Simulation summary

Task: estimate the HSE06 hybrid DFT result for the N_O defect in amorphous InGaZnO4 (on O site, pre-defect bond distances 1.91 Å to Zn and 2.09/2.18/2.27 Å to In) (remark: a learned potential made the glass; not checked against measurements, and a related check on crystals missed; one site in one model).
Answer: reaction energy of filling the O vacancy (negative if favourable) (from ½N2, charge 0 when empty and -1 when filled, Fermi level at the conduction band minimum) 0.21 eV and reaction energy of filling the O vacancy (negative if favourable) (from ½N2, charge +2 when empty and -1 when filled, Fermi level at the conduction band minimum) -1.13 eV